Computed values

AlBP2 (P-4m2, #115) by DFT-r2SCAN (remark: without LO-TO splitting) => highest Γ-point phonon frequency 673 cm⁻¹
KPN2 (Fd-3m, #227) by PET-MAD-S 1.6 (machine-learned potential) => longitudinal acoustic velocity (polycrystalline average) 10.22 km/s, vt (polycrystal) 5.966 km/s, θD from the mean sound velocity 843.4 K